Computed values

Ni3Cu3Al2 in No. 160 by r2SCAN+rVV10 => mean density of states in a window of roughly ±0.4 eV centred on EF 0.514 states/eV per atom
Mo3Al2C in No. 213, Ge atom occupying a C lattice site (GeC), on 1 of 4 sublattice sites by GGA-PBEsol => mean density of states in a window of roughly ±0.4 eV centred on EF 0.625 states/eV per atom
Pt2GeSi in No. 26, neutral missing Ge atom (VGe) (site 1 of 2), periodic cell with 32 atoms by r²SCAN => mean density of states in a window of roughly ±0.4 eV centred on EF 0.249 states/eV per atom
perovskite calcium iridate by LDA => mean density of states in a window of roughly ±0.4 eV centred on EF 0.593 states/eV per atom
Nb2Ni2GeSi in No. 99, neutral Si-on-Ge antisite defect (SiGe), periodic cell with 24 atoms by r²SCAN => mean density of states in a window of roughly ±0.4 eV centred on EF 0.677 states/eV per atom
ScAgZn2 in No. 216, Mg atom occupying an Ag lattice site (MgAg), on 1 of 8 sublattice sites by r²SCAN => mean density of states in a window of roughly ±0.4 eV centred on EF 0.367 states/eV per atom
InGa3As2Sb2 in No. 25 by LDA => mean density of states in a window of roughly ±0.4 eV centred on EF 0.044 states/eV per atom
ZrVN2 in No. 141, Fe atom occupying a vanadium lattice site (Fe(V)), on 1 of 8 sublattice sites by HSE06 (remark: not the ground state) => mean density of states in a window of roughly ±0.4 eV centred on EF 0.215 states/eV per atom, spin polarization near the Fermi level 26.17 %, net spin magnetic moment per cell 19.76 μB, highest spin magnetic moment among all atomic sites 3.509 μB
Ta3AlB8 in No. 191 by GGA-PBEsol => mean density of states in a window of roughly ±0.4 eV centred on EF 0.243 states/eV per atom
Ta10W in C2/m by r2SCAN+D3(BJ)-ATM => mean density of states in a window of roughly ±0.4 eV centred on EF 1.170 states/eV per atom
NbRh in No. 123, Co atom occupying a Nb lattice site (CoNb), on 1 of 16 sublattice sites by HSE06 => mean density of states in a window of roughly ±0.4 eV centred on EF 0.551 states/eV per atom
Y4Zr4Bi3Sb in No. 38 by GGA-PBEsol => mean density of states in a window of roughly ±0.4 eV centred on EF 0.898 states/eV per atom, mixing energy relative to YZrSb and YZrBi in the I4/mmm structure 1.201 meV atom⁻¹
D022 TaPd3 in No. 139, Y atom occupying a Pd lattice site (YPd) (site 2 of 2), on 1 of 27 sublattice sites by HSE06 => mean density of states in a window of roughly ±0.4 eV centred on EF 0.368 states/eV per atom
CoCuSn4 in No. 123 by MS-PBEl => mean density of states in a window of roughly ±0.4 eV centred on EF 0.441 states/eV per atom
CaPt2AlGe in P4/nmm, Pb substituting for Al, 25% Pb by HSE06 => mean density of states in a window of roughly ±0.4 eV centred on EF 0.432 states/eV per atom
Co2Ni3Ru3Ge2Si6 in No. 1 by HISS => mean density of states in a window of roughly ±0.4 eV centred on EF 0.141 states/eV per atom
HfPt4Se10 in No. 164, neutral missing Pt atom (VPt) (site 1 of 2), periodic cell with 45 atoms by HSE06+D3(BJ) => mean density of states in a window of roughly ±0.4 eV centred on EF 0.103 states/eV per atom
WMo7 in No. 123, neutral missing Mo atom (VMo) (site 1 of 4), periodic cell with 32 atoms by r²SCAN (remark: doubtful) => mean density of states in a window of roughly ±0.4 eV centred on EF 0.564 states/eV per atom
A15 V3Au in Pm-3n by LDA => mean density of states in a window of roughly ±0.4 eV centred on EF 1.375 states/eV per atom
SrLaCoH6 in F-43m by WC => mean density of states in a window of roughly ±0.4 eV centred on EF 0.375 states/eV per atom, highest spin magnetic moment among all atomic sites 0.001 μB
CrB-type niobium monoboride by GGA-PBEsol => mean density of states in a window of roughly ±0.4 eV centred on EF 0.241 states/eV per atom
TiNi2Al in No. 194, neutral missing Ti atom (VTi), periodic cell with 32 atoms by HISS => mean density of states in a window of roughly ±0.4 eV centred on EF 0.495 states/eV per atom
rocksalt indium phosphide, Ni atom occupying an In lattice site (NiIn), on 1 of 16 sublattice sites by BLYP => mean density of states in a window of roughly ±0.4 eV centred on EF 0.471 states/eV per atom
Mg3Y3CuGe2 in P-62m, neutral H interstitial, 27-atom cell by LDA => mean density of states in a window of roughly ±0.4 eV centred on EF 0.397 states/eV per atom
Hf5Fe2Au in No. 140 by HISS => mean density of states in a window of roughly ±0.4 eV centred on EF 0.552 states/eV per atom
WIr2Rh in No. 38, neutral Rh-on-W antisite defect (RhW) (site 2 of 2), periodic cell with 32 atoms by r²SCAN => mean density of states in a window of roughly ±0.4 eV centred on EF 0.730 states/eV per atom
MgWPd6 in No. 123, neutral Mg-on-Pd antisite defect (MgPd) (next to 2 Mg, 8 Pd and 2 W), periodic cell with 32 atoms by r²SCAN => mean density of states in a window of roughly ±0.4 eV centred on EF 0.525 states/eV per atom
Ir3PtGe4 in Pm, neutral Ir vacancy (site 1 of 3), 32-atom cell by vdW-DF-C09 => mean density of states in a window of roughly ±0.4 eV centred on EF 0.321 states/eV per atom
TiNiGe in No. 189, Zn atom occupying a Ni lattice site (ZnNi), dopant: Zn, 11.1% by TASK (remark: doubtful: the average over energy may be far from the value at the Fermi level itself, and can even change the other way) => mean density of states in a window of roughly ±0.4 eV centred on EF 0.568 states/eV per atom
CrPt2Ni in No. 119, Ag atom occupying a Ni lattice site (AgNi), on 1 of 8 sublattice sites by r²SCAN => mean density of states in a window of roughly ±0.4 eV centred on EF 1.001 states/eV per atom, spin polarization near the Fermi level -16.38 %, net spin magnetic moment per cell 4.977 μB, highest spin magnetic moment among all atomic sites 3.178 μB
Pt5Zn2Al in Pbam by GGA-PBEsol => mean density of states in a window of roughly ±0.4 eV centred on EF 0.385 states/eV per atom
molybdenum phosphide (MoP) in No. 156, Sb atom occupying a Mo lattice site (SbMo), on 1 of 18 sublattice sites by r2SCAN+SOC => mean density of states in a window of roughly ±0.4 eV centred on EF 0.400 states/eV per atom